DFT results

## SnGe$_{3}$Si in Cm, Ge-site N (site 1 of 6), 1 in 18
GGA-PBEsol results
substitution energy E$_{sub}$: 1.2 eV